Simulation summary

Q: What does PBEsol ΔSCF on r2SCAN+rVV10 geometries give for a surface Mo atom (bonded to O and 10 Mo, and to Cl of the adsorbate; 1.1 Å below the adsorbate-free surface's top heavy atom; one of 2 alike) beside adsorbed atomic Cl on p(2×1)-O/Mo(110) (0.5 ML, threefold hollow) (surface concentration Γ = 0.89 nm⁻²)?
A: The core-level Mo 3d5/2 binding energy (from the Fermi level, calibrated to one measured line) is 228.04 eV and the core-level Mo 3d5/2 binding-energy shift (relative to the substrate's own line) is 0.15 eV.